Computed values

GeHf<sub>3</sub>O<sub>8</sub> (Pmmm) | HSE06 hybrid DFT | computed direct gap E<sub>g</sub>,dir: 3.304 eV
KScTi<sub>2</sub>O<sub>6</sub> (Amm2) | r2SCAN+rVV10 | computed direct gap E<sub>g</sub>,dir: 3.396 eV